According to r²SCAN+rVV10, the (100) surface of Ca4As2S [I-42d] has a surface energy of 0.81 J/m2.

According to r²SCAN+rVV10, a SiS(010) slab [Cmc21, #36] has a surface energy of 0.13 J/m2.

At the DFT (r2SCAN) level, an In7Pt2Sc(102) slab [I4/mmm, #139] shows a surface energy of 0.90 J/m2.

At the DFT (r2SCAN) level, Al3Sr2Ge [R-3m, #166] shows an energy of formation of -0.35 eV/atom.